## CoGaAl [P42/mmc], +3% uniaxial strain along [001]
HSE06 results
average DOS within approximately ±0.2 eV of the Fermi level: 0.322 states/eV per atom

## IrPt<sub>2</sub>PdSi<sub>4</sub> [No. 6], +1% (010) biaxial strain
r²SCAN+rVV10 results
average DOS within approximately ±0.2 eV of the Fermi level: 0.215 states/eV per atom

## Zn<sub>4</sub>N [No. 221]
HSE06 results
average DOS within approximately ±0.2 eV of the Fermi level: 0.227 states/eV per atom

## Nb<sub>8</sub>Re [No. 139], at 4 gigapascals
r2SCAN results
average DOS within approximately ±0.2 eV of the Fermi level: 1.060 states/eV per atom

## Mn<sub>2</sub>Co<sub>4</sub>AlGe [No. 123], under uniaxial strain of +1.5% in the [001] direction
r2SCAN results
average DOS within approximately ±0.2 eV of the Fermi level: 0.450 states/eV per atom
spin polarization P close to the Fermi level: 58.26 %
maximum site-projected spin moment: 3.112 μ_B
E<sub>strain</sub>: 1.484 meV atom⁻¹
applied uniaxial stress (σ > 0 for tension): 2.799 GPa

## TaMnIrNi [No. 47], fixed VMnIrNi cell
PBEsol results
average DOS within approximately ±0.2 eV of the Fermi level: 0.687 states/eV per atom
⟨v<sub>F</sub>⟩: 3.744 10⁵ m/s
spin polarization P close to the Fermi level: 3.66 %
maximum site-projected spin moment: 1.260 μ_B
MAE (positive for easy axis): -0.166 meV atom⁻¹
magnetocrystalline anisotropy constant K (K > 0 for an easy axis): -2.218 MJ/m³

## Hf<sub>2</sub>Sc<sub>4</sub>CuAu [No. 47], shear strain of +4.5% between the [010] and [001] directions
PBEsol results
average DOS within approximately ±0.2 eV of the Fermi level: 1.030 states/eV per atom
E<sub>strain</sub>: 7.926 meV atom⁻¹
τ: 2.777 GPa

## FePd<sub>2</sub>Co<sub>2</sub>Pt<sub>4</sub> [No. 8]
PBEsol results
average DOS within approximately ±0.2 eV of the Fermi level: 0.964 states/eV per atom
spin polarization P close to the Fermi level: -39.44 %
maximum site-projected spin moment: 3.052 μ_B

## MnAu<sub>3</sub>Al [No. 11]
r2SCAN results
average DOS within approximately ±0.2 eV of the Fermi level: 0.260 states/eV per atom
spin polarization P close to the Fermi level: -9.47 %
maximum site-projected spin moment: 4.212 μ_B

## SnSi<sub>5</sub>C<sub>2</sub> [No. 25], shear strain of +5.4% between the [010] and [100] directions
PBEsol results
average DOS within approximately ±0.2 eV of the Fermi level: 0.283 states/eV per atom
E<sub>strain</sub>: 7.893 meV atom⁻¹
τ: 3.285 GPa

## Cu<sub>2</sub>Co<sub>2</sub>In<sub>3</sub>Sn [No. 25], fixed Cu<sub>2</sub>Au<sub>2</sub>In<sub>3</sub>Sn cell
PBEsol results
average DOS within approximately ±0.2 eV of the Fermi level: 0.834 states/eV per atom
spin polarization P close to the Fermi level: -48.02 %
maximum site-projected spin moment: 1.381 μ_B

## epsilon1-Cu<sub>3</sub>Ge [No. 59], +2% (001) biaxial strain
BEEF-vdW results
average DOS within approximately ±0.2 eV of the Fermi level: 0.260 states/eV per atom

## Mn2B2Ga [Cmmm]
LDA results
average DOS within approximately ±0.2 eV of the Fermi level: 0.771 states/eV per atom
maximum site-projected spin moment: 0.000 μ_B

## Nb6MnTl [Pm-3]
PBEsol results
average DOS within approximately ±0.2 eV of the Fermi level: 0.693 states/eV per atom
Hill-averaged shear modulus G<sub>H</sub>: 78.08 GPa
E<sub>Hill</sub>: 206.0 GPa
elastic stiffness constant C<sub>11</sub>: 359.7 GPa
elastic stiffness constant C<sub>12</sub>: 105.3 GPa
elastic stiffness constant C<sub>44</sub>: 55.70 GPa

## MgPt<sub>4</sub>Ag [No. 216]
PBEsol+SOC results
remark: doubtful
average DOS within approximately ±0.2 eV of the Fermi level: 0.483 states/eV per atom

## Ti3V2 [R-3m]
r2SCAN results
average DOS within approximately ±0.2 eV of the Fermi level: 1.518 states/eV per atom

## CaScIn<sub>6</sub> [No. 123]
LDA results
average DOS within approximately ±0.2 eV of the Fermi level: 0.559 states/eV per atom

## Ag<sub>7</sub>Cd [No. 225], fixed Ag<sub>7</sub>In cell
WC results
average DOS within approximately ±0.2 eV of the Fermi level: 0.293 states/eV per atom

## Fe4CoIn2 [R-3m]
r²SCAN-L results
average DOS within approximately ±0.2 eV of the Fermi level: 0.579 states/eV per atom
spin polarization P close to the Fermi level: -25.50 %
maximum site-projected spin moment: 2.533 μ_B

## HfCo<sub>4</sub>Ge<sub>3</sub> [No. 139]
r2SCAN results
remark: doubtful: it relaxed to a cell whose proportions differ from the given one's by over 8%
average DOS within approximately ±0.2 eV of the Fermi level: 0.288 states/eV per atom
spin polarization P close to the Fermi level: 64.41 %
Hill-averaged shear modulus G<sub>H</sub>: 23.85 GPa
E<sub>Hill</sub>: 68.50 GPa
elastic stiffness constant C<sub>11</sub>: 247.4 GPa
elastic stiffness constant C<sub>12</sub>: 143.8 GPa

## TaCo4Au [F-43m]
vdW-DF-C09 results
average DOS within approximately ±0.2 eV of the Fermi level: 1.478 states/eV per atom
spin polarization P close to the Fermi level: -59.57 %
maximum site-projected spin moment: 0.724 μ_B

## EuNi2Sb2 [I4/mmm]
HSE06 results
average DOS within approximately ±0.2 eV of the Fermi level: 0.332 states/eV per atom
spin polarization P close to the Fermi level: 1.97 %
maximum site-projected spin moment: 6.686 μ_B

## VAg3 [I4/mmm]
WC results
remark: not the ground state
average DOS within approximately ±0.2 eV of the Fermi level: 1.204 states/eV per atom
⟨v<sub>F</sub>⟩: 2.041 10⁵ m/s
spin polarization P close to the Fermi level: 55.66 %
maximum site-projected spin moment: 2.294 μ_B

## Se [No. 221]
LDA results
average DOS within approximately ±0.2 eV of the Fermi level: 0.509 states/eV per atom
⟨v<sub>F</sub>⟩: 15.71 10⁵ m/s